Computed values

1. Y3Si (Pnma): SevenNet-l3i5 (machine-learned potential) lowest zone-center optical phonon frequency (negative if imaginary) 52.57 cm-1
2. Ca5MgGa2 (Fmmm, no. 69), neutral magnesium vacancy defect (Vac_Mg), supercell of 32 atoms: LDA density of electronic states g(E) within roughly 0.4 eV on either side of the Fermi level 0.933 states/eV per atom
3. V6MnIn (Pm-3, no. 200), copper on the manganese site (Cu_Mn), 1/4 substitution: r2SCAN unit-cell parameter a 4.795 Å, avg. dopant–NN distance (12 neighbors) 2.716 Å, volume change per atom 0.781 %
4. BiInTe3 (P-1, no. 2), neutral tellurium vacancy defect (Vac_Te) (next to 1 In), 30-atom host supercell, chemical potentials taken from the elemental phases: PET-OMAD-S+D3(BJ) (machine-learned potential) defect formation energy 0.51 eV
5. W2Al (P-3m1, no. 164), (11-20) slab, t_film = 8.9 Å: HSE06 (remark: doubtful: it includes the strain energy of another functional's geometry) surface energy γ 2.79 J/m^2
6. Tl4C2SeS5 (C2): revPBE0 calculated energy band gap 3.19 eV
7. PtB (I4/mmm), (100) surface, 7.6 Å film: HSE06 density of electronic states g(E) within roughly 0.2 eV on either side of the Fermi level 0.409 states/eV per atom
8. Rh5Co (P-3m1), (10-10) surface, 6.9 Å film: PBEsol density of electronic states g(E) within roughly 0.2 eV on either side of the Fermi level 1.639 states/eV per atom, spin polarisation in the vicinity of the Fermi level -1.86 %, largest local spin magnetic moment μ_spin 1.798 μB